formula & case & functional & remark & net Ni growth per cycle (300 °C) [atoms/nm²] & net Ni growth per cycle (400 °C) [atoms/nm²] \\
\hline
(EtCp)2Ni/O$_{3}$ thermal ALD process for Ni on a Ni(111) surface & doses: 10 Pa for 2 s then 100 Pa for 10 s, with 5 s purges & a mean-field microkinetic model on r2SCAN+rVV10//rev-vdW-DF2 (worse than guessing on published processes) & this model missed its lab check; the growth of metal is probably false, as such processes give oxides; the model has no sink for the precursor's carbon, so any that stays limits growth; saturation is unsure, as dense layers rebuild the surface; self-limited growth & 2.0 & 2.2 \\